the reaction MoOCl4* → MoCl4* + O* on Mo(321) precovered with 10.8 H per nm², 1.11 nm² cell by harmonic transition-state theory on r2SCAN+rVV10//rev-vdW-DF2 (remark: the same calculation in rev-vdW-DF2 missed its lab check on clean surfaces' barriers; it may split as it lands; the barrier may be too high, as the path starts above the reactants' lowest state; the layer rearranges into a higher form than its reference, and a lower one may exist; may be too fast, as any rise to the separated fragments isn't counted; further bonds break past the saddle) -> log10 of the forward rate constant in s⁻¹ at 200 °C 8.8, log10 of the forward rate constant in s⁻¹ at 300 °C 9.5, log10 of the forward rate constant in s⁻¹ at 400 °C 10.0
cyclo[CCH(O)CH2CH2CHCH]_ad + O_ad → cyclo[CCH(O)CH2CHCHCH]_ad + OH_ad on the (10-11) surface of Ru by harmonic transition-state theory on rev-vdW-DF2 (remark: this method missed its lab check on barriers) -> log10 k_fwd (s⁻¹ per site, unit coverages) at 200 °C -1.5, log10 k_fwd (s⁻¹ per site, unit coverages) at 300 °C 1.1, log10 k_fwd (s⁻¹ per site, unit coverages) at 400 °C 2.9, common logarithm of the rate constant of the back reaction in s⁻¹ per site, at 300 °C and unit coverages 1.8
splitting of surface-bound N2H4 into 2 surface-bound NH2 fragments on the (111) face of rhodium already carrying 7.9 NH per square nanometer, 1.01 nm² cell by harmonic transition-state theory on optB88-vdW//rev-vdW-DF2 (remark: the same calculation in rev-vdW-DF2 missed its lab check on clean surfaces' barriers; the layer rearranges into a higher form than its reference, and a lower one may exist; the barrier may be too high, as the path starts above the reactants' lowest state) -> log10 of the forward rate constant in s⁻¹ at 200 °C 4.7, log10 of the forward rate constant in s⁻¹ at 300 °C 6.1, log10 of the forward rate constant in s⁻¹ at 400 °C 7.0, common logarithm of the rate constant of the back reaction in s⁻¹ per site, at 300 °C and unit coverages 4.2
the reaction AlCl3F* → AlCl2F* + Cl* on Al/Rh-terminated RhAl(110) by harmonic transition-state theory on r2SCAN+rVV10//rev-vdW-DF2 (remark: the same calculation in rev-vdW-DF2 missed its lab check on barriers) -> log10 of the forward rate constant in s⁻¹ at 200 °C 7.4, log10 of the forward rate constant in s⁻¹ at 300 °C 8.3, log10 of the forward rate constant in s⁻¹ at 400 °C 8.9, common logarithm of the rate constant of the back reaction in s⁻¹ per site, at 300 °C and unit coverages 5.6
dissociation of adsorbed CH into C* and H* on Ir(111) by harmonic transition-state theory on r2SCAN+rVV10//rev-vdW-DF2 (remark: the same calculation in rev-vdW-DF2 missed its lab check on barriers) -> log10 of the forward rate constant in s⁻¹ at 200 °C 3.2, log10 of the forward rate constant in s⁻¹ at 300 °C 4.9, log10 of the forward rate constant in s⁻¹ at 400 °C 6.2, common logarithm of the rate constant of the back reaction in s⁻¹ per site, at 300 °C and unit coverages 7.2
scission of surface-bound CH3C(CH)NC(CH3)N into surface-bound CH3C(CH)N and CH3CN on the Al/Ni termination of NiAl(110) by harmonic transition-state theory on RPBE//rev-vdW-DF2 -> log10 of the forward rate constant in s⁻¹ at 200 °C -1.8, log10 of the forward rate constant in s⁻¹ at 300 °C 0.8, log10 of the forward rate constant in s⁻¹ at 400 °C 2.7, common logarithm of the rate constant of the back reaction in s⁻¹ per site, at 300 °C and unit coverages 2.8
reaction MoHCp2* → MoH(Cp)* + (Cp)* on Si-terminated tetragonal MoSi2(112) by harmonic transition-state theory on RPBE//rev-vdW-DF2 -> log10 of the forward rate constant in s⁻¹ at 200 °C 2.7, log10 of the forward rate constant in s⁻¹ at 300 °C 4.5, log10 of the forward rate constant in s⁻¹ at 400 °C 5.7